Relaxed structures from a DFT study of Na on Al's site at the threading edge (a-type) dislocation in AlN (P63mc)

They can include metastable forms and reference structures, such as a clean host or a free molecule. Learned potentials proposed many of the starting structures, and made any amorphous part.

The defect in the perfect supercell (Al335N336Na, charge +1, net moment 3 μB), relaxed in r2SCAN:
672
Lattice="17.088 -18.8346 0 20.1949 18.8346 0 0 0 9.9566" pbc="T T T"
Al 15.475 -14.288 0.016
Al 18.701 -14.288 0.016
Al 1.577 -0.979 0.015
Al 35.706 -0.98 0.015
Al 3.191 1.815 0.015
Al 34.092 1.814 0.015
N 15.529 -14.342 1.9
N 18.647 -14.342 1.9
N 21.753 -14.347 1.885
N 10.87 -11.657 1.884
N 13.975 -11.653 1.886
N 17.088 -11.655 1.885
N 20.201 -11.652 1.886
N 23.306 -11.657 1.884
N 9.319 -8.968 1.883
N 12.424 -8.965 1.883
N 15.533 -8.965 1.884
N 18.643 -8.965 1.884
N 21.752 -8.964 1.883
N 24.858 -8.967 1.882
N 7.767 -6.279 1.883
N 10.873 -6.276 1.882
N 13.98 -6.276 1.882
N 17.088 -6.276 1.882
N 20.196 -6.276 1.882
N 23.303 -6.276 1.882
N 26.409 -6.278 1.882
N 29.515 -6.28 1.882
N 6.215 -3.589 1.884
N 9.321 -3.587 1.883
N 12.428 -3.586 1.882
N 15.535 -3.586 1.881
N 18.642 -3.586 1.881
N 21.749 -3.586 1.881
N 24.855 -3.586 1.881
N 27.961 -3.588 1.882
N 31.067 -3.59 1.884
N 1.557 -0.905 1.9
N 4.664 -0.899 1.885
N 7.77 -0.896 1.884
N 10.876 -0.896 1.882
N 13.982 -0.896 1.881
N 17.088 -0.896 1.881
N 20.195 -0.896 1.881
N 23.301 -0.896 1.881
N 26.407 -0.897 1.882
N 29.512 -0.897 1.884
N 32.619 -0.899 1.885
N 35.725 -0.905 1.9
N 3.116 1.795 1.9
N 6.222 1.796 1.886
N 9.326 1.795 1.883
N 12.43 1.794 1.881
N 15.536 1.794 1.881
N 18.641 1.794 1.88
N 21.747 1.794 1.881
N 24.852 1.794 1.881
N 27.957 1.795 1.883
N 31.06 1.795 1.886
N 34.166 1.794 1.9
N 7.771 4.487 1.884
N 10.877 4.485 1.882
N 13.983 4.484 1.881
N 17.088 4.484 1.881
N 20.194 4.484 1.881
N 23.3 4.484 1.881
N 26.406 4.485 1.882
N 29.511 4.486 1.884
N 32.618 4.487 1.885
N 9.323 7.176 1.882
N 12.429 7.175 1.881
N 15.535 7.174 1.881
N 18.641 7.173 1.881
N 21.748 7.173 1.881
N 24.854 7.174 1.882
N 27.96 7.175 1.883
N 10.875 9.866 1.882
N 13.981 9.863 1.882
N 17.088 9.863 1.882
N 20.195 9.863 1.882
N 23.301 9.863 1.882
N 26.408 9.864 1.882
N 15.533 12.551 1.883
N 18.641 12.552 1.884
N 21.748 12.552 1.884
N 24.856 12.552 1.883
N 17.085 15.239 1.886
N 20.195 15.242 1.885
N 23.304 15.239 1.886
N 17.088 -17.041 2.12
Al 13.969 -15.24 2.485
Al 17.088 -15.215 2.508
Al 20.207 -15.239 2.485
Al 12.42 -12.549 2.477
Al 15.53 -12.534 2.481
Al 18.647 -12.534 2.481
Al 21.757 -12.549 2.476
Al 10.871 -9.861 2.473
Al 13.977 -9.854 2.475
Al 17.088 -9.853 2.474
Al 20.2 -9.853 2.475
Al 23.306 -9.86 2.473
Al 26.411 -9.864 2.472
Al 9.321 -7.174 2.472
Al 12.427 -7.169 2.473
Al 15.534 -7.168 2.472
Al 18.643 -7.167 2.472
Al 21.75 -7.168 2.472
Al 24.856 -7.173 2.471
Al 27.961 -7.176 2.471
Al 4.668 -4.494 2.475
Al 7.772 -4.487 2.473
Al 10.876 -4.483 2.472
Al 13.982 -4.481 2.471
Al 17.089 -4.48 2.471
Al 20.195 -4.48 2.471
Al 23.301 -4.482 2.471
Al 26.406 -4.484 2.471
Al 29.511 -4.488 2.472
Al 3.123 -1.809 2.481
Al 6.224 -1.799 2.474
Al 9.327 -1.794 2.473
Al 12.431 -1.793 2.471
Al 15.536 -1.792 2.47
Al 18.642 -1.792 2.47
Al 21.747 -1.792 2.47
Al 24.852 -1.793 2.471
Al 27.956 -1.796 2.472
Al 31.059 -1.8 2.474
Al 34.159 -1.809 2.48
Al 1.581 0.881 2.508
Al 4.682 0.891 2.481
Al 7.78 0.896 2.475
Al 10.881 0.897 2.472
Al 13.985 0.897 2.471
Al 17.089 0.897 2.47
Al 20.194 0.897 2.47
Al 23.298 0.897 2.471
Al 26.402 0.896 2.472
Al 29.503 0.895 2.475
Al 32.601 0.89 2.48
Al 35.702 0.881 2.508
Al 6.224 3.592 2.476
Al 9.328 3.589 2.473
Al 12.432 3.588 2.471
Al 15.536 3.587 2.47
Al 18.641 3.587 2.47
Al 21.746 3.587 2.47
Al 24.851 3.587 2.471
Al 27.955 3.588 2.473
Al 31.059 3.591 2.477
Al 7.774 6.282 2.473
Al 10.878 6.279 2.472
Al 13.983 6.277 2.471
Al 17.088 6.276 2.47
Al 20.194 6.276 2.471
Al 23.3 6.276 2.471
Al 26.405 6.278 2.472
Al 29.51 6.281 2.474
Al 12.428 8.967 2.471
Al 15.534 8.965 2.471
Al 18.641 8.964 2.471
Al 21.748 8.964 2.472
Al 24.854 8.966 2.472
Al 27.96 8.969 2.472
Al 13.978 11.654 2.472
Al 17.085 11.652 2.473
Al 20.194 11.652 2.473
Al 23.303 11.653 2.473
Al 26.411 11.655 2.473
Al 15.526 14.34 2.475
Al 18.639 14.339 2.476
Al 21.75 14.339 2.477
Al 20.195 17.027 2.485
N 13.973 -15.242 4.376
N 17.088 -15.229 4.416
N 20.203 -15.242 4.376
N 12.425 -12.553 4.375
N 21.751 -12.553 4.375
N 15.532 -12.544 4.375
N 18.644 -12.544 4.375
N 10.873 -9.864 4.373
N 13.979 -9.859 4.373
N 17.088 -9.861 4.374
N 20.197 -9.859 4.373
N 23.303 -9.863 4.372
N 26.409 -9.865 4.371
N 9.321 -7.175 4.372
N 12.427 -7.172 4.372
N 15.535 -7.172 4.372
N 18.642 -7.171 4.372
N 21.749 -7.171 4.371
N 24.855 -7.174 4.371
N 27.961 -7.176 4.371
N 4.664 -4.489 4.374
N 7.77 -4.485 4.372
N 10.875 -4.483 4.371
N 13.982 -4.482 4.371
N 17.088 -4.482 4.37
N 20.195 -4.482 4.37
N 23.301 -4.483 4.37
N 26.407 -4.484 4.371
N 29.513 -4.486 4.372
N 3.116 -1.802 4.375
N 6.218 -1.796 4.374
N 9.324 -1.794 4.372
N 12.429 -1.793 4.371
N 15.535 -1.793 4.37
N 18.641 -1.793 4.37
N 21.748 -1.793 4.37
N 24.853 -1.793 4.37
N 27.959 -1.795 4.372
N 31.065 -1.796 4.374
N 34.167 -1.803 4.375
N 1.568 0.888 4.416
N 4.672 0.894 4.375
N 7.774 0.896 4.373
N 10.878 0.897 4.371
N 13.983 0.897 4.37
N 17.088 0.897 4.37
N 20.194 0.897 4.37
N 23.3 0.897 4.37
N 26.405 0.896 4.371
N 29.509 0.896 4.373
N 32.611 0.893 4.375
N 35.714 0.888 4.416
N 6.218 3.589 4.375
N 9.324 3.588 4.372
N 12.429 3.587 4.371
N 15.535 3.587 4.37
N 18.641 3.587 4.37
N 21.747 3.587 4.37
N 24.853 3.587 4.371
N 27.959 3.588 4.372
N 31.065 3.588 4.375
N 7.769 6.28 4.373
N 10.875 6.278 4.371
N 13.981 6.278 4.37
N 17.088 6.277 4.37
N 20.195 6.277 4.37
N 23.301 6.277 4.371
N 26.408 6.278 4.371
N 29.514 6.279 4.373
N 12.427 8.968 4.371
N 15.534 8.967 4.371
N 18.641 8.967 4.371
N 21.748 8.967 4.371
N 24.855 8.968 4.371
N 27.962 8.969 4.372
N 13.979 11.657 4.371
N 17.087 11.657 4.372
N 20.195 11.657 4.373
N 23.303 11.657 4.372
N 26.411 11.657 4.372
N 15.53 14.345 4.373
N 18.64 14.346 4.375
N 21.749 14.346 4.375
N 20.195 17.032 4.376
Al 17.088 -17.041 4.953
Al 15.515 -14.33 4.961
Al 18.661 -14.33 4.96
Al 21.762 -14.342 4.967
Al 10.867 -11.654 4.963
Al 23.309 -11.653 4.963
Al 13.973 -11.647 4.964
Al 17.088 -11.647 4.966
Al 20.204 -11.646 4.964
Al 9.318 -8.967 4.961
Al 12.424 -8.962 4.962
Al 15.533 -8.96 4.962
Al 18.643 -8.96 4.962
Al 21.753 -8.961 4.962
Al 24.858 -8.965 4.961
Al 7.768 -6.28 4.961
Al 10.874 -6.275 4.961
Al 13.981 -6.273 4.961
Al 17.089 -6.273 4.961
Al 20.196 -6.273 4.96
Al 23.303 -6.274 4.96
Al 26.408 -6.278 4.96
Al 29.513 -6.281 4.961
Al 6.219 -3.592 4.963
Al 9.324 -3.588 4.961
Al 12.429 -3.586 4.96
Al 15.536 -3.584 4.96
Al 18.642 -3.584 4.96
Al 21.748 -3.585 4.96
Al 24.854 -3.586 4.96
Al 27.958 -3.589 4.961
Al 31.063 -3.593 4.962
Al 1.56 -0.924 4.96
Al 4.67 -0.902 4.966
Al 7.775 -0.898 4.962
Al 10.879 -0.896 4.961
Al 13.984 -0.896 4.96
Al 17.089 -0.895 4.959
Al 20.194 -0.895 4.959
Al 23.299 -0.896 4.96
Al 26.404 -0.897 4.961
Al 29.508 -0.899 4.962
Al 32.612 -0.903 4.966
Al 35.722 -0.924 4.96
Al 3.134 1.801 4.961
Al 6.229 1.796 4.964
Al 9.33 1.795 4.962
Al 12.433 1.794 4.96
Al 15.537 1.794 4.959
Al 18.641 1.794 4.959
Al 21.746 1.794 4.959
Al 24.85 1.794 4.96
Al 27.953 1.794 4.962
Al 31.054 1.795 4.964
Al 34.149 1.801 4.961
Al 7.776 4.488 4.963
Al 10.879 4.486 4.961
Al 13.984 4.484 4.96
Al 17.089 4.483 4.959
Al 20.194 4.483 4.959
Al 23.299 4.484 4.96
Al 26.403 4.485 4.961
Al 29.507 4.487 4.963
Al 32.609 4.492 4.967
Al 9.325 7.177 4.961
Al 12.43 7.174 4.96
Al 15.535 7.173 4.96
Al 18.641 7.172 4.96
Al 21.747 7.172 4.96
Al 24.853 7.173 4.961
Al 27.958 7.176 4.961
Al 10.875 9.866 4.96
Al 13.98 9.862 4.96
Al 17.087 9.86 4.961
Al 20.194 9.86 4.961
Al 23.301 9.861 4.961
Al 26.408 9.863 4.961
Al 15.531 12.548 4.962
Al 18.64 12.547 4.963
Al 21.749 12.547 4.963
Al 24.858 12.549 4.962
Al 17.081 15.233 4.964
Al 20.194 15.232 4.967
Al 23.308 15.234 4.964
N 17.088 -17.041 6.915
N 15.514 -14.335 6.853
N 18.662 -14.335 6.853
N 21.756 -14.345 6.868
N 10.87 -11.656 6.862
N 13.974 -11.651 6.863
N 17.088 -11.657 6.867
N 20.202 -11.651 6.863
N 23.307 -11.656 6.862
N 9.318 -8.968 6.861
N 12.424 -8.964 6.861
N 15.534 -8.965 6.862
N 18.642 -8.965 6.862
N 21.752 -8.964 6.861
N 24.858 -8.967 6.86
N 7.767 -6.279 6.861
N 10.873 -6.276 6.86
N 13.98 -6.276 6.86
N 17.088 -6.276 6.86
N 20.196 -6.276 6.86
N 23.303 -6.276 6.86
N 26.409 -6.277 6.86
N 29.515 -6.28 6.86
N 6.215 -3.589 6.862
N 9.321 -3.587 6.861
N 12.428 -3.586 6.86
N 15.535 -3.586 6.86
N 18.642 -3.586 6.859
N 21.749 -3.586 6.859
N 24.855 -3.586 6.86
N 27.961 -3.588 6.86
N 31.067 -3.59 6.862
N 1.555 -0.922 6.852
N 4.662 -0.898 6.867
N 7.77 -0.897 6.862
N 10.876 -0.896 6.86
N 13.982 -0.896 6.859
N 17.088 -0.896 6.859
N 20.195 -0.896 6.859
N 23.301 -0.896 6.859
N 26.407 -0.897 6.86
N 29.513 -0.897 6.862
N 32.62 -0.898 6.867
N 35.727 -0.922 6.852
N 3.129 1.805 6.853
N 6.224 1.796 6.863
N 9.326 1.795 6.861
N 12.431 1.794 6.86
N 15.536 1.794 6.859
N 18.641 1.794 6.859
N 21.747 1.794 6.859
N 24.852 1.794 6.86
N 27.956 1.795 6.861
N 31.059 1.796 6.863
N 34.153 1.804 6.853
N 7.773 4.487 6.862
N 10.877 4.485 6.86
N 13.983 4.484 6.859
N 17.088 4.484 6.859
N 20.194 4.484 6.859
N 23.3 4.484 6.859
N 26.405 4.485 6.86
N 29.51 4.486 6.862
N 32.615 4.489 6.868
N 9.324 7.177 6.861
N 12.429 7.175 6.86
N 15.535 7.174 6.859
N 18.641 7.173 6.859
N 21.747 7.173 6.86
N 24.854 7.174 6.86
N 27.959 7.176 6.861
N 10.875 9.866 6.86
N 13.981 9.863 6.86
N 17.088 9.862 6.86
N 20.194 9.862 6.861
N 23.301 9.863 6.861
N 26.408 9.864 6.861
N 15.533 12.551 6.861
N 18.641 12.55 6.862
N 21.748 12.551 6.862
N 24.856 12.551 6.861
N 17.084 15.237 6.863
N 20.195 15.238 6.868
N 23.305 15.237 6.863
Al 17.088 -15.205 7.382
Al 15.526 -12.538 7.449
Al 18.65 -12.537 7.449
Al 20.2 -9.853 7.45
Al 26.411 -9.864 7.45
Al 12.427 -7.169 7.45
Al 18.643 -7.168 7.45
Al 21.751 -7.168 7.449
Al 24.856 -7.172 7.449
Al 27.961 -7.176 7.449
Al 10.876 -4.482 7.45
Al 13.982 -4.481 7.449
Al 17.089 -4.48 7.449
Al 20.195 -4.48 7.449
Al 23.301 -4.481 7.449
Al 26.406 -4.484 7.449
Al 3.118 -1.81 7.449
Al 12.431 -1.793 7.449
Al 15.536 -1.792 7.449
Al 18.642 -1.792 7.449
Al 21.747 -1.792 7.449
Al 24.852 -1.793 7.449
Al 34.164 -1.811 7.449
Al 1.59 0.876 7.382
Al 4.68 0.896 7.449
Al 10.881 0.897 7.449
Al 13.985 0.897 7.449
Al 17.089 0.898 7.448
Al 20.194 0.897 7.448
Al 23.298 0.897 7.449
Al 26.401 0.896 7.449
Al 32.602 0.895 7.449
Al 35.693 0.876 7.382
Al 12.432 3.588 7.449
Al 15.536 3.587 7.449
Al 18.641 3.587 7.448
Al 21.746 3.587 7.449
Al 24.851 3.587 7.449
Al 10.878 6.279 7.449
Al 13.983 6.277 7.449
Al 17.088 6.276 7.449
Al 20.194 6.276 7.449
Al 23.3 6.276 7.449
Al 26.405 6.278 7.45
Al 12.428 8.967 7.449
Al 15.534 8.965 7.449
Al 18.64 8.964 7.449
Al 21.748 8.964 7.45
Al 24.854 8.966 7.45
Al 13.977 11.654 7.45
Al 13.968 -15.24 7.451
Al 20.208 -15.239 7.451
Al 12.42 -12.547 7.452
Al 21.757 -12.547 7.451
Al 10.871 -9.861 7.451
Al 13.977 -9.854 7.45
Al 17.088 -9.854 7.452
Al 23.306 -9.86 7.45
Al 9.321 -7.174 7.45
Al 15.535 -7.168 7.45
Al 4.667 -4.494 7.45
Al 7.772 -4.487 7.451
Al 29.51 -4.488 7.45
Al 6.223 -1.798 7.452
Al 9.327 -1.794 7.45
Al 27.956 -1.796 7.45
Al 31.059 -1.799 7.452
Al 7.78 0.896 7.45
Al 29.503 0.895 7.45
Al 6.226 3.591 7.451
Al 9.329 3.589 7.45
Al 27.954 3.588 7.45
Al 31.057 3.59 7.452
Al 7.774 6.282 7.451
Al 29.509 6.281 7.451
Al 27.96 8.969 7.45
Al 17.085 11.652 7.45
Al 20.194 11.651 7.451
Al 23.303 11.652 7.451
Al 26.411 11.655 7.45
Al 15.527 14.34 7.45
Al 18.637 14.338 7.451
Al 21.752 14.338 7.452
Al 20.195 17.026 7.451
N 17.088 -14.932 9.263
N 26.409 -9.865 9.349
N 9.322 -7.175 9.35
N 12.427 -7.17 9.35
N 15.534 -7.169 9.35
N 18.642 -7.169 9.35
N 21.75 -7.169 9.349
N 24.855 -7.173 9.349
N 27.96 -7.176 9.349
N 10.876 -4.483 9.349
N 13.982 -4.482 9.349
N 17.088 -4.481 9.349
N 20.195 -4.481 9.348
N 23.301 -4.482 9.348
N 26.407 -4.485 9.349
N 29.511 -4.487 9.35
N 9.325 -1.795 9.35
N 12.43 -1.793 9.349
N 15.536 -1.792 9.348
N 18.641 -1.792 9.348
N 21.747 -1.793 9.348
N 24.853 -1.793 9.349
N 27.957 -1.795 9.35
N 1.825 0.74 9.263
N 35.457 0.74 9.263
N 10.88 0.897 9.349
N 13.984 0.897 9.348
N 17.089 0.897 9.348
N 20.194 0.897 9.348
N 23.299 0.897 9.348
N 26.402 0.896 9.349
N 12.43 3.587 9.349
N 15.535 3.587 9.348
N 18.641 3.587 9.348
N 21.747 3.587 9.348
N 24.853 3.587 9.349
N 10.876 6.278 9.349
N 13.981 6.277 9.349
N 17.088 6.277 9.348
N 20.194 6.277 9.348
N 23.301 6.277 9.349
N 26.407 6.278 9.35
N 12.427 8.967 9.349
N 15.533 8.967 9.349
N 18.641 8.966 9.349
N 21.748 8.967 9.349
N 24.855 8.967 9.35
N 27.962 8.968 9.35
N 13.977 11.655 9.349
N 26.412 11.656 9.35
N 13.976 -15.244 9.36
N 20.201 -15.243 9.36
N 12.423 -12.55 9.353
N 21.754 -12.55 9.353
N 15.519 -12.521 9.352
N 18.657 -12.52 9.352
N 10.873 -9.863 9.351
N 13.977 -9.852 9.35
N 17.088 -9.855 9.351
N 20.2 -9.852 9.35
N 23.304 -9.862 9.35
N 4.669 -4.495 9.351
N 7.771 -4.486 9.35
N 3.13 -1.825 9.352
N 6.223 -1.798 9.352
N 31.06 -1.799 9.351
N 34.153 -1.825 9.352
N 4.699 0.893 9.352
N 7.781 0.895 9.35
N 29.501 0.894 9.35
N 32.583 0.892 9.352
N 6.222 3.59 9.353
N 9.325 3.588 9.35
N 27.958 3.588 9.351
N 31.061 3.589 9.353
N 7.771 6.28 9.351
N 29.513 6.28 9.351
N 17.086 11.655 9.35
N 20.195 11.655 9.351
N 23.303 11.656 9.351
N 15.525 14.339 9.35
N 18.639 14.342 9.353
N 21.751 14.342 9.353
N 20.195 17.034 9.36
Na 17.088 -17.04 9.842
Al 21.771 -14.337 9.944
Al 10.864 -11.652 9.941
Al 23.313 -11.651 9.941
Al 13.96 -11.632 9.946
Al 17.088 -11.638 9.943
Al 20.217 -11.632 9.945
Al 9.318 -8.967 9.94
Al 12.421 -8.958 9.941
Al 15.533 -8.957 9.941
Al 18.644 -8.957 9.941
Al 21.756 -8.957 9.94
Al 24.859 -8.965 9.939
Al 7.769 -6.28 9.94
Al 10.873 -6.274 9.939
Al 13.981 -6.272 9.939
Al 17.089 -6.271 9.939
Al 20.197 -6.272 9.939
Al 23.304 -6.273 9.939
Al 26.408 -6.278 9.939
Al 29.513 -6.282 9.939
Al 6.222 -3.594 9.941
Al 9.325 -3.588 9.939
Al 12.43 -3.585 9.939
Al 15.536 -3.584 9.938
Al 18.642 -3.584 9.938
Al 21.748 -3.584 9.938
Al 24.853 -3.586 9.938
Al 27.957 -3.59 9.939
Al 31.06 -3.595 9.941
Al 4.678 -0.907 9.943
Al 7.778 -0.899 9.941
Al 10.88 -0.897 9.939
Al 13.984 -0.896 9.938
Al 17.089 -0.895 9.938
Al 20.194 -0.895 9.938
Al 23.299 -0.896 9.938
Al 26.403 -0.897 9.939
Al 29.504 -0.901 9.941
Al 32.605 -0.907 9.943
Al 6.249 1.8 9.946
Al 9.335 1.795 9.94
Al 12.434 1.795 9.939
Al 15.537 1.794 9.938
Al 18.641 1.794 9.937
Al 21.746 1.794 9.938
Al 24.849 1.794 9.939
Al 27.948 1.795 9.94
Al 31.034 1.799 9.946
Al 7.78 4.49 9.941
Al 10.881 4.486 9.939
Al 13.984 4.484 9.938
Al 17.089 4.483 9.938
Al 20.194 4.483 9.938
Al 23.298 4.484 9.938
Al 26.402 4.485 9.939
Al 29.503 4.489 9.941
Al 32.6 4.497 9.944
Al 9.326 7.178 9.939
Al 12.43 7.174 9.938
Al 15.535 7.172 9.938
Al 18.641 7.171 9.938
Al 21.747 7.172 9.938
Al 24.852 7.173 9.939
Al 27.957 7.176 9.94
Al 10.875 9.865 9.939
Al 13.98 9.861 9.939
Al 17.087 9.859 9.939
Al 20.194 9.858 9.939
Al 23.301 9.86 9.939
Al 26.408 9.862 9.94
Al 15.529 12.544 9.94
Al 18.64 12.543 9.941
Al 21.749 12.543 9.941
Al 24.86 12.544 9.941
Al 17.075 15.214 9.946
Al 20.195 15.221 9.944
Al 23.314 15.215 9.946
